Simulation summary

crystal & symmetry & theory & remark & result \\
\hline
hexagonal Sn$_{2}$TaNbSe$_{4}$ & P-6m2 & DFT-r2SCAN & - & reflectance trough wavelength 450 nm; minimum reflectance of the dip 37 % \\
tetragonal CaLa$_{3}$In$_{4}$ & P4/mmm & DFT-r2SCAN & - & B 46.1 GPa \\
τ-phase U$_{2}$Co$_{21}$B$_{6}$ & - & DFT-r2SCAN & - & lightness in the CIE L*a*b* color space 81; CIELAB a* (+ red, − green) 2; b* 4; colour coordinate C* (CIELAB) 4 \\
tetragonal Sr$_{2}$Ga$_{3}$Al$_{4}$Si & P-4m2 & DFT-r2SCAN & - & optical reflectivity R at 450 nm 62 %; optical reflectivity R at 550 nm 59 %; optical reflectivity R at 633 nm 56 %; optical reflectivity R at 650 nm 55 % \\
Al2SbAs & P-4m2 & r2SCAN+rVV10 & - & minimum Al–As interatomic distance 2.50 Å; minimum Al–Sb interatomic distance 2.63 Å \\
cubic ScCoPtSn & F-43m & DFT-r2SCAN & - & on-site magnetic moment m_Co 1.77 μ_B; on-site magnetic moment m_Pt 0.20 μ_B; on-site magnetic moment m_Sn 0.03 μ_B \\
orthorhombic TiCoRhCu & Pmmm & r2SCAN + spin-orbit coupling & - & MAE per unit volume 0.11 MJ/m³; anisotropy energy E$_{ani}$ 0.036 meV per magnetic atom; spin-only saturation magnetization μ₀M_s 0.19 T \\
orthorhombic LaPt & Pnma & DFT-r2SCAN & - & interband imaginary permittivity ε″ at 0.5 eV 62; interband imaginary permittivity ε″ at 0.75 eV 49; interband imaginary permittivity ε″ at 1 eV 28; interband imaginary permittivity ε″ at 1.25 eV 17; interband imaginary permittivity ε″ at 1.5 eV 13; interband imaginary permittivity ε″ at 2 eV 12 \\
monoclinic BaSr(CN$_{2}$)Br$_{2}$ & Cm & r2SCAN shifted to the HSE06 gap & - & direct absorption onset at α = 1 μm⁻¹ 5.52 eV; calculated absorption threshold measured from the band-gap energy 0.48 eV; direct absorption onset at α = 10 μm⁻¹ 5.62 eV; direct contribution to the absorption coefficient at 589 nm 0.00 per μm; η$_{max}$ of an ideal 0.5 μm thick solar cell (direct transitions only) 0.0 % \\
CuGeTeO6 & C2/c & DFT-HSE06 & - & largest absolute integrated magnetization in any Cu atomic sphere 0.80 μ_B \\
Cu2Te2O5Br2 & P-4 & r2SCAN+U & - & 3d orbital population per Cu atom (occupied states) 9.3; barycentre of the filled part of the Cu 3d band referenced to the valence band edge E$_{v}$ -3.63 eV; 5s orbital population per Te atom (occupied states) 1.4; barycentre of the filled part of the Te 5s band referenced to the valence band edge E$_{v}$ -8.77 eV; 5p orbital population per Te atom (occupied states) 1.9; barycentre of the filled part of the Te 5p band referenced to the valence band edge E$_{v}$ -4.82 eV \\
monoclinic Ca$_{3}$LaNi$_{2}$ & C2/m & r2SCAN+rVV10 & - & ρ × λ (worst axis) 35.4 ×10⁻¹⁶ Ω m²; spin polarization of the current 5 % \\
Ba6PtAg & P-31c & DFT-r2SCAN & metallic, and in good metals electrons carry most of the heat & B/G 1.97; speed of sound (longitudinal) 2.20 km s⁻¹; transverse elastic wave velocity v$_{t}$ 1.21 km s⁻¹; average speed of sound 1.35 km s⁻¹; Debye characteristic temperature 107 K; lower limit of lattice thermal conductivity 0.18 W/m-K \\
RbGe2SbCl8 & P-1 & r2SCAN+rVV10 & - & calculated minimum direct band gap 2.46 eV; calculated SOC-corrected band gap 2.29 eV \\
Sc6Sn2O & P-3m1 & DFT-r2SCAN & - & 3d orbital population per Sc atom (occupied states) 1.9; occupied Sc 3d band center relative to the Fermi level -1.73 eV; 5s orbital population per Sn atom (occupied states) 1.4; occupied Sn 5s band center relative to the Fermi level -8.20 eV; 5p orbital population per Sn atom (occupied states) 3.4; occupied Sn 5p band center relative to the Fermi level -2.88 eV \\
trigonal PuMg$_{2}$CrH$_{8}$ & P-3m1 & DFT-HSE06 & - & calculated band gap in one spin channel 2.86 eV \\
Ni2PtSi & Fmmm & DFT-r2SCAN & - & bare Drude plasma energy 1.86 eV; smallest principal value of unscreened ħω_p 1.63 eV; lowest plasmon energy 19.39 eV; plasmonic figure of merit −ε′/ε″ at 633 nm 0.16; solar absorptivity of the opaque material 39 %; T$_{vis}$ of a 10 nm film 18 % \\
rhombohedral Sr$_{3}$CoInO$_{6}$ & R-3c & GW (G₀W₀@r2SCAN) & - & calculated bandgap 3.45 eV \\
hexagonal ScV$_{3}$B$_{8}$ & P6/mmm & DFT-r2SCAN & - & interband imaginary permittivity ε″ at 3 eV 12; interband imaginary permittivity ε″ at 5 eV 7.9 \\
monoclinic PdCr$_{2}$Ta$_{4}$Se$_{12}$ & C2/m & r2SCAN+rVV10 & - & Fermi-level DOS including spin-orbit effects 0.25 per eV per atom \\
rhombohedral Ca$_{3}$Ag$_{2}$Zn$_{7}$ & R-3m & DFT-r2SCAN & - & C11 103 GPa; C12 46.7 GPa; C13 36.0 GPa; C33 132 GPa; C44 25.2 GPa; C14 1.2 GPa \\
rhombohedral ordered Hf$_{0.25}$Zr$_{0.75}$V$_{2}$ & R3m & DFT-r2SCAN & - & net magnetization 0.19 T; Fermi-level spin polarization -23 % \\
Rb2UCl5 & #62 & r2SCAN+U & - & volumetric mass density 3.97 g/cc \\
cubic MgTiCoNi & F-43m & DFT-r2SCAN & - & minimum Mg–Co interatomic distance 2.59 Å; minimum Mg–Ni interatomic distance 2.59 Å; minimum Ti–Co interatomic distance 2.59 Å \\